1. Mn2TaV3Sb2Te4 (P-3m1): r²SCAN+rVV10 mean atomic volume 22.7 Å³ per atom
2. Nb5Se8 (C2/m): r²SCAN+rVV10 magnetic moment per atom 0.00 μB/atom